Simulation summary

Task: estimate the r2SCAN result for SrIn3 (space group Cmcm).
Answer: absorptive part of the interband relative permittivity at 0.5 eV 67, absorptive part of the interband relative permittivity at 0.75 eV 47, absorptive part of the interband relative permittivity at 1 eV 47, absorptive part of the interband relative permittivity at 1.25 eV 40, absorptive part of the interband relative permittivity at 1.5 eV 30 and absorptive part of the interband relative permittivity at 2 eV 22

Task: estimate the r2SCAN+rVV10 result for Y4SnGeTe2 (space group I-4m2).
Answer: absorptive part of the interband relative permittivity at 0.5 eV 15, absorptive part of the interband relative permittivity at 0.75 eV 15, absorptive part of the interband relative permittivity at 1 eV 16, absorptive part of the interband relative permittivity at 1.25 eV 16, absorptive part of the interband relative permittivity at 1.5 eV 14 and absorptive part of the interband relative permittivity at 2 eV 11

Q: What does r2SCAN give for SrIrAl6 (space group P4/mmm)?
A: The absorptive part of the interband relative permittivity at 3 eV is 13 and the absorptive part of the interband relative permittivity at 5 eV is 5.8.

Task: estimate the r2SCAN+U result for VMo2O6 (space group P42/mnm).
Answer: absorptive part of the interband relative permittivity at 3 eV 2.0 and absorptive part of the interband relative permittivity at 5 eV 4.7

Q: What does r2SCAN give for YScPt4Ga2 (space group P-6m2)?
A: The absorptive part of the interband relative permittivity at 0.5 eV is 85, the absorptive part of the interband relative permittivity at 0.75 eV is 42, the absorptive part of the interband relative permittivity at 1 eV is 29, the absorptive part of the interband relative permittivity at 1.25 eV is 20, the absorptive part of the interband relative permittivity at 1.5 eV is 14 and the absorptive part of the interband relative permittivity at 2 eV is 13.

Task: estimate the r2SCAN result for TiNb6Rh2 (space group C2/m).
Answer: absorptive part of the interband relative permittivity at 0.5 eV 140, absorptive part of the interband relative permittivity at 0.75 eV 100, absorptive part of the interband relative permittivity at 1 eV 68, absorptive part of the interband relative permittivity at 1.25 eV 56, absorptive part of the interband relative permittivity at 1.5 eV 47 and absorptive part of the interband relative permittivity at 2 eV 31

Task: estimate the r2SCAN result for Zr3Mo (space group P4/mmm).
Answer: absorptive part of the interband relative permittivity at 3 eV 17 and absorptive part of the interband relative permittivity at 5 eV 9.7

Task: estimate the r2SCAN result for Ni9SnGe2 (space group P4/mmm).
Answer: absorptive part of the interband relative permittivity at 0.5 eV 30, absorptive part of the interband relative permittivity at 0.75 eV 56, absorptive part of the interband relative permittivity at 1 eV 84, absorptive part of the interband relative permittivity at 1.25 eV 72, absorptive part of the interband relative permittivity at 1.5 eV 52 and absorptive part of the interband relative permittivity at 2 eV 23

Q: What does r2SCAN give for Ca2MgZn4In3 (space group P-4m2)?
A: The absorptive part of the interband relative permittivity at 3 eV is 15 and the absorptive part of the interband relative permittivity at 5 eV is 4.0.

Task: estimate the r2SCAN+rVV10 result for Ca2GaBi4 (space group I4/mmm).
Answer: absorptive part of the interband relative permittivity at 0.5 eV 60, absorptive part of the interband relative permittivity at 0.75 eV 40, absorptive part of the interband relative permittivity at 1 eV 31, absorptive part of the interband relative permittivity at 1.25 eV 23, absorptive part of the interband relative permittivity at 1.5 eV 24 and absorptive part of the interband relative permittivity at 2 eV 15

Q: What does r2SCAN give for CaCo3Ge2 (space group P6/mmm)?
A: The absorptive part of the interband relative permittivity at 3 eV is 11 and the absorptive part of the interband relative permittivity at 5 eV is 7.8.

Q: What does r2SCAN give for ZrTiMn (space group Imma)?
A: The absorptive part of the interband relative permittivity at 0.5 eV is 84, the absorptive part of the interband relative permittivity at 0.75 eV is 61, the absorptive part of the interband relative permittivity at 1 eV is 39, the absorptive part of the interband relative permittivity at 1.25 eV is 26, the absorptive part of the interband relative permittivity at 1.5 eV is 24 and the absorptive part of the interband relative permittivity at 2 eV is 24.

Q: What does r2SCAN give for Ca3CuAl3Sn2 (space group P-62m)?
A: The absorptive part of the interband relative permittivity at 3 eV is 14 and the absorptive part of the interband relative permittivity at 5 eV is 5.4.

Q: What does r2SCAN give for Ti3Sn (space group I4/mmm)?
A: The absorptive part of the interband relative permittivity at 3 eV is 14 and the absorptive part of the interband relative permittivity at 5 eV is 7.7.

Task: estimate the r2SCAN result for Sr3Cu3Zn2 (space group Cmcm).
Answer: absorptive part of the interband relative permittivity at 0.5 eV 97, absorptive part of the interband relative permittivity at 0.75 eV 62, absorptive part of the interband relative permittivity at 1 eV 34, absorptive part of the interband relative permittivity at 1.25 eV 22, absorptive part of the interband relative permittivity at 1.5 eV 16 and absorptive part of the interband relative permittivity at 2 eV 9.4

Q: What does r2SCAN give for CaIn15Sn4 (space group P4/mmm)?
A: The absorptive part of the interband relative permittivity at 0.5 eV is 225, the absorptive part of the interband relative permittivity at 0.75 eV is 118, the absorptive part of the interband relative permittivity at 1 eV is 72, the absorptive part of the interband relative permittivity at 1.25 eV is 48, the absorptive part of the interband relative permittivity at 1.5 eV is 39 and the absorptive part of the interband relative permittivity at 2 eV is 20.